formula & symmetry & case & theory & remark & result \\
\hline
cubic TiRh$_{7}$ & Fm-3m & -2% biaxial strain parallel to (110) & MS-B86bl & doubtful: the k-mesh, or the interpolation on it, may be too coarse & N(E) within ~0.2 eV of E$_{F}$ 0.797 states/eV per atom \\
tetragonal Au$_{2}$CuPbTe$_{4}$ & I-42m & - & rev-vdW-DF2 & - & N(E) within ~0.2 eV of E$_{F}$ 0.527 states/eV per atom \\
cubic HfZrMn$_{4}$ & F-43m & parallel spins & LDA & - & N(E) within ~0.2 eV of E$_{F}$ 1.238 states/eV per atom; spin polarization near E$_{F}$ 22.88 %; maximum site-projected spin moment 0.564 μ_B \\
V3CrC4 & P4/mmm & - & GGA-PBEsol & - & N(E) within ~0.2 eV of E$_{F}$ 0.617 states/eV per atom; shear modulus (VRH average) 214.5 GPa; isotropic Young's modulus in the Voigt–Reuss–Hill (VRH) scheme 530.1 GPa; stiffness matrix element C11 611.1 GPa; stiffness matrix element C12 236.7 GPa; stiffness matrix element C13 154.3 GPa \\